DFT results

DFT-r2SCAN gives oxygen at the coincidence-lattice interface between the (001) faces of Mo and TiN (substituting for Mo 1.2 Å from the interface plane, one solute atom per 0.79 nm², matched at 8:9 surface cells, rotated by 45°, TiN strained by -0.7% and -0.7%) (remark: not checked against measurements; an idealized interface, with no sites tried inside the TiN; the solute relaxes over 1 Å off that site) an E_seg vs. interstitial solute in bulk Mo (E_seg < 0: segregation favored) of -2.67 eV.

r2SCAN + Kubo-Greenwood on PBEsol geometries predicts that boron atoms randomly occupying nitrogen lattice sites in HfN (hafnium nitride) (space group Fm-3m) (2.9 per 100 lattice sites, or 6% of the N sites, atoms at rest, averaged over directions) (remark: not checked against measurements) has a residual (zero-temperature) resistivity of 4.7 μΩ-cm and a residual resistivity per unit defect concentration of 1.6 μΩ cm per % of sites.

r2SCAN + harmonic transition-state theory gives an O vacancy near the interface of amorphous HfO2 on amorphous SiO2 (0.3 Å into the amorphous HfO2 from interface 1, total charge +2, reaction: H in the O vacancy + H on a nearby anion → the vacancy + H2) (remark: one path at one site in one model; may include a change elsewhere in the stack; only H's modes are counted; no tunnelling; not checked against measurements) a hydrogen-to-deuterium isotope effect on the forward reaction rate at 125 °C of 2.6, a hydrogen-to-deuterium isotope effect on the forward reaction rate at 400 °C of 1.9, a KIE (kH/kD) of the reverse reaction at 125 °C of 1.4 and a KIE (kH/kD) of the reverse reaction at 400 °C of 1.6.

r2SCAN+rVV10 predicts that HfCl₄ adsorbed on hydroxylated hexagonal La₂O₃(0001) with 10.0 OH per nm² (coverage 0.83 per nm², intact) (remark: one of several forms of this termination; the surface is metastable, as it has a lower form; a bond of the surface opens) has a closest bonding distance of adsorbate Cl to surface La of 3.13 angstrom, a closest bonding distance of adsorbate Hf to surface O of 1.97 angstrom, a shortest O-H···Cl hydrogen bond length, from surface H to acceptor Cl of 2.18 angstrom and a largest change in d(Hf–Cl) from the free to the adsorbed molecule of 0.263 angstrom.